Within RPBE, the (010) surface of CuSn2As3 (Cc) (remark: on (010), C next to As, O to As and Sn) is found to have a barrier to splitting gaseous CO2 in RPBE of 1.964 eV, an energy of CO2's fragments side by side in RPBE of 1.75 eV and a transition-state energy for splitting CO2 in RPBE of 1.96 eV. Within RPBE, the (011) surface of MnP-type PdSi (Pnma) (remark: on (011), nearest to Si) is found to have a barrier to splitting gaseous CO2 in RPBE of 0.828 eV.